Computed values

At the B2GP-PLYP-D3(BJ)//ωB97X-D3(BJ) level, the reaction Si2Cl6(g) + e⁻ → Si(SiCl3)Cl2⁻(g) + Cl(g) (remark: not checked against measurements) shows a thermodynamic threshold (T = 0 K) of 1.48 eV.
At the GGA-PBEsol level, adsorbed N* on the (111) facet of Cu in Fm-3m (surface: unreconstructed (557), step type: A, terrace width: 12.4 Å, step length per N: 7.6 Å, site: hcp hollow at step, coordination: 2 Cu (edge) + 1 Cu (terrace)) (remark: not checked against measurements; on a coarse k-mesh; may be a saddle) shows a site energy referenced to the most favourable position at the step of 0.40 eV.
At the B2GP-PLYP-D3(BJ)//ωB97X-D3(BJ) level, the gas-phase dissociation SiF3(OEt) → SiF3 + OEt (remark: not checked against measurements; a structure keeps a stray imaginary mode) shows a bond strength (BDE, 0 K) of 5.38 eV.
According to HSE06 on r2SCAN geometries, an O atom (bonded to 2 Ga and 2 Zn; 2.83 Å from the defect) at interstitial H (charge -1; as H on metal; nearest metals Ga at 1.6 Å, Zn at 1.9 Å, Ga at 2.5 Å, Zn at 3.2 Å and Zn at 3.5 Å) in amorphous mixed oxide of indium, gallium and zinc in the atomic proportions 1:3:6 (remark: such values missed their lab check; a learned potential made the glass; usually not the lowest form at this charge; the sign means little, as η is near 1) has a ¹⁷O QCC (C_Q) of 2.64 MHz.